Q: What does ωB97M-V/SMD//B3LYP-D4 give for the aqueous oxidation of the Si-Si bond of SiF3-SiH2PH2 (a cluster model of phosphorus-doped silicon) by peracetic acid (multistep oxidation in 1 M etchant with 3 extra explicit solvent waters) (remark: this method missed its lab check)?
A: The Gibbs free energy of association of the separated reactants into the reactant complex at 25 °C is 25.8 kJ mol⁻¹, the ΔG‡(TS1) vs. separated reactants (Si–O formation + H transfer, 25 °C) is 31.3 kJ mol⁻¹, the G(adduct intermediate) − G(separated reactants) at 25 °C is 25.6 kJ mol⁻¹, the Gibbs energy of the second transition state relative to the separated reactants, 2 Si-O bonds form, Si-Si breaks and O-O breaks, 25 °C is 52.9 kJ mol⁻¹ and the ΔG(separated reactants → product complex) at 25 °C is -517.1 kJ mol⁻¹.

Q: What does DFT-r2SCAN give for an O atom (bonded to 1 In and 3 Zn; to 2 In and 3 Zn without the defect; 2.81 Å from the defect) at an O vacancy (charge +2; the missing O was bonded to 1 In and 3 Zn; nearest metals Zn at 1.8 Å, Zn at 2.0 Å, In at 2.7 Å, Zn at 2.7 Å and In at 3.3 Å) in amorphous oxide of In and Zn in the atomic ratio 2:1 (remark: not checked against measurements; a learned potential made the glass; without the cell's charged background, about 0.2 eV higher per unit of positive charge; with the core hole its sign may differ)?
A: The initial-state chemical shift of the O 1s binding energy from its mean in the defect-free film is 0.50 eV and the initial-state oxygen 1s core-electron binding energy minus that of the same atom without the defect is 0.61 eV.

Task: estimate the LAK + Landauer transport result for Ru substituting for Si at the (101) twin boundary in C54 TiSi2 (2.49 solute atoms per nm², with a the shortest axis and c the longest) (remark: the same calculation in r2SCAN missed its lab check on pure metals' clean boundaries; may not be converged).
Answer: solute-induced increase in specific grain boundary resistance 0.703 fΩ m², RA product 1.67 fΩ m², average electron reflection coefficient 51.9 % and area-normalized Landauer conductance 0.3112 ×10¹⁵ S/m²

Task: estimate the DFT-HSE06 result for molybdenum replacing gallium (Mo$_{Ga}$) in monoclinic Ga$_2$O$_3$ (6-fold O-coordinated Ga site, mean distance 2.00 Å, total magnetic moment 1 μB for q = +2 and 2 μB for q = +1) (remark: such barriers missed their lab check, and real ones can be far lower).
Answer: Marcus electron-capture barrier, q = +2 0.32 eV